- BeAs2 (space group C2/c): r2SCAN (remark: without LO-TO splitting) top optical phonon 599 cm⁻¹
- serrabrancaite (MnPO4·H2O): r2SCAN+U (remark: without LO-TO splitting) top optical phonon 3320 cm⁻¹
- ordered Cd0.2Zn0.8S (space group P3m1): r2SCAN (remark: without LO-TO splitting) top optical phonon 348 cm⁻¹
- LaCu2 (space group P6/mmm): r2SCAN (remark: without LO-TO splitting) top optical phonon 183 cm⁻¹
- ε-Ag3Sn: r2SCAN (remark: without LO-TO splitting) top optical phonon 154 cm⁻¹
- A15 Cr3Ir: r2SCAN (remark: without LO-TO splitting) top optical phonon 288 cm⁻¹
- La3MoN5 (space group I4/mcm): r2SCAN (remark: has imaginary modes; without LO-TO splitting) top optical phonon 908 cm⁻¹
- Tl3TiF6 (space group Immm): r2SCAN+U (remark: has imaginary modes; without LO-TO splitting) top optical phonon 516 cm⁻¹